DFT results

A neutral Se-on-Te antisite in NiTeSe (P3m1) (27-atom cell) was studied in GGA-PBEsol, where its DOS within ~0.4 eV of EF equals 0.481 states/eV per atom.
Cs4Ba5Na3 (#38) was studied in MS2 (remark: doubtful: it includes the strain energy of another functional's geometry), where its E_f equals 0.18 eV/atom.
The (11-20) surface of AuAg3 (R-3m) (4.3 Å film) was studied in GGA-PBEsol (remark: doubtful), where its DOS within ~0.2 eV of EF equals 0.277 states/eV per atom.
The (10-10) surface of YAgSi (P-62m) (12.0 Å film) was studied in GGA-PBE (remark: doubtful: it includes the strain energy of another functional's geometry), where its γ_surf equals 1.54 J/m^2.
lutetium trifluoride (#164) was studied in WC, where its volume equals 13.9 Å3/atom.
Within r²SCAN, PdCu2O4 (#15) is found to have a theoretical energy separation between the highest filled and lowest empty states of 0.000 eV.
A neutral missing N atom (next to 1 Ga and 3 In) in ordered In0.5Ga0.5N (#160) (28-atom cell, chemical potentials of the pure elements) was studied in MACE-MPA-0+D3(BJ) (machine-learned potential), where its formation energy equals 1.04 eV.
Within GGA-PBEsol, P-site Se (next to 4 In) in ordered In0.8Ga0.2P (#44) (with 20% selenium) is found to have a theoretical maximum gap around the Fermi energy of 0.291 eV and a theoretical energy separation between the highest filled and lowest empty states of 0.000 eV. Experiment gives undoped In0.8Ga0.2P (alloy, F-43m) a band gap of 1.54 eV (single crystal, 300 K, direct, absorption).
Within PET-OMat-S (machine-learned potential), MnZn3S4 (#221) is found to have an E_f of -0.51 eV/atom.
Within MACE-MPA-0 (machine-learned potential), Ga2AlAsSb2 (#44) is found to have a G_VRH of 27.04 GPa, a VRH-averaged elastic modulus E of 69.31 GPa, a Poisson's ratio (Hill) of 0.281, a hardness (Vickers, empirical estimate) of 4.084 GPa, an aggregate compressional wave velocity VP of 4.275 km/s and a polycrystalline transverse sound velocity of 2.358 km/s.
The (110) surface of CoTe2 (Pa-3) (4.4 Å film) was studied in r²SCAN, where its DOS within ~0.2 eV of EF equals 0.723 states/eV per atom.
V10B4PbSi (#97) was studied in GGA-PBEsol, where its mass per unit volume equals 6.976 g cm⁻³, its average nearest-neighbor distance equals 2.185 Å, its lattice parameter a equals 5.840 Å, its unit cell dimension c equals 11.00 Å, its average nearest-neighbor distance around Si (CN = 10) equals 2.519 Å and its average nearest-neighbor distance around Pb (CN = 10) equals 2.641 Å.
P-site Ge (site 1 of 4) in ordered AlP0.8As0.2 (#160) (site fraction 1/12) was studied in DFT-LDA (remark: doubtful), where its substitution energy equals 2.31 eV.
B2AsSb (#160) was studied in HSE06@PBE, where its theoretical bandgap energy equals 1.27 eV.
GeSc2Se4 (I-4m2) was studied in GGA-PBE, where its theoretical bandgap energy equals 0.54 eV.
Within GGA-PBEsol, ordered CdSe0.75S0.25 (#215) is found to have a volume of 27.3 Å3/atom.
Within GGA-PBEsol, CoPt2Ni (#65) is found to have a DOS within ~0.4 eV of EF of 1.307 states/eV per atom, a spin polarisation near the Fermi level of -45.50 % and a maximum atom-resolved spin moment of 1.870 μB.
A neutral C-on-Mo antisite defect (site 1 of 2) in MoSi2C3 (#156) (48-atom cell, chemical potentials of the pure elements) was studied in GGA-PBEsol, where its formation energy equals 2.19 eV.
RbAlF4 (P4/mbm) was studied in GGA-PBEsol, where its ω_max(Γ) of the simulation cell equals 665.6 cm⁻¹.
Within GGA-PBEsol, ordered Hf0.5Ti0.5VO4 (#71) is found to have a lattice parameter a of 5.934 Å, a b lattice parameter of 6.492 Å and a unit cell dimension c of 6.565 Å.
Within GGA-PBEsol, the (010) surface of LaBO3 (Pnma) (7.6 Å film) is found to have an electron affinity of 2.80 eV.
ordered ZnTe0.5Se0.5 (#8) was studied in r²SCAN, where its E_f equals -0.69 eV/atom.
A freestanding sheet of ordered Sb2Se0.5Te2.5 was studied in HSE06@PBE, where its electron affinity equals 4.22 eV.
A (11-20) slab of ordered InP0.5As0.5 (#160) (d_slab = 6.4 Å) was studied in MACE-MPA-0+D3(BJ) (machine-learned potential), where its γ_surf equals 0.72 J/m^2.